Simulation summary

At the r2SCAN level, MgZnSSe (space group R3m, rhombohedral) (at 1.5 GPa) shows a static dielectric constant κ of 8. At the r2SCAN level, TaPO<sub>5</sub> (space group P4/nmm, tetragonal) (using the TaSbO<sub>5</sub> cell parameters) shows a static dielectric constant κ of 25. According to PBEsol+D3(BJ), Na<sub>2</sub>BaSrAs<sub>2</sub> (space group P-4m2, tetragonal) (remark: doubtful) has a static dielectric constant κ of 10. At the PBEsol level, Rb<sub>2</sub>ZrF<sub>6</sub> (rubidium hexafluorozirconate) (space group Fm-3m, cubic) shows a static dielectric constant κ of 11. According to PBEsol, ScAsO<sub>4</sub> (scandium arsenate) (space group P2<sub>1</sub>/c, monoclinic) has a static dielectric constant κ of 26. At the r2SCAN level, Sr2AlAsO6 (space group Fm-3m) (-1% uniaxial strain along [111]) shows a static dielectric constant κ of 17. At the r²SCAN+D4 level, AgAlS<sub>2</sub> (silver aluminum sulfide) (space group Pna2<sub>1</sub>, orthorhombic) (at 6 GPa) shows a static dielectric constant κ of 8. According to r2SCAN, chalcopyrite silver aluminum selenide (+2% [001] uniaxial strain, lateral dimensions fixed) has a static dielectric constant κ of 9. At the PBEsol level, Y<sub>2</sub>Au<sub>2</sub>SO<sub>3</sub> (space group Pm, monoclinic) shows a static dielectric constant κ of 16. At the r2SCAN level, SrCaBi<sub>2</sub>O<sub>6</sub> (space group R3, rhombohedral) ((10-10) in-plane biaxial strain of -0.75%) shows a static dielectric constant κ of 21. According to PBEsol, RbKAuAs (space group Ama2, orthorhombic) (at 1.5 GPa) (remark: doubtful) has a static dielectric constant κ of 12. According to r²SCAN+D3(BJ), Ba<sub>3</sub>Sr<sub>3</sub>B<sub>2</sub>P<sub>2</sub>O<sub>6</sub> (space group P-6m2, hexagonal) has a static dielectric constant κ of 13.